Computed values

Compound; Symmetry; System; Theory; Remark; Result
Zr3La; P-6m2; -; mBEEF; -; volume 25.4 Å³/atom
Ga3AsSb2; P3m1; -; GGA-PBEsol; -; "elastic constant C33 114.5 GPa; elastic constant C44 29.85 GPa; Poisson's ratio (Hill average) 0.255; Vickers hardness (empirical estimate) 4.976 GPa; longitudinal speed of sound in a polycrystal 4.271 km/s; transverse speed of sound in a polycrystal 2.450 km/s"
AlInYLa; F-43m; -; HSE06 hybrid DFT; -; "density of states within about 0.2 eV of the Fermi level 0.344 states/eV per atom; mean Fermi velocity 5.642 10⁵ m/s"
CuMoO4-III; P-1; -4.5% biaxial strain in the (010) plane; HSE06 hybrid DFT; not the ground state; net magnetic moment 0.17 μB/atom
wurtzite ZnS; P6_3mc; shear strain of +4.5% between the [0001] and [11-20] directions; Stillinger-Weber (force field); -; "energy relative to the unstrained cell 2.751 meV/atom; shear stress 1.000 GPa"
GaAlPt4Lu4; C2/m; -; MACE-MPA-0 (machine-learned potential); -; bulk modulus 119 GPa
La2GaTe; R-3m; -; optB88-vdW; -; formation energy -1.07 eV/atom
ZnInGe3; Cm; -; HSE06 hybrid DFT; -; volume 21.1 Å³/atom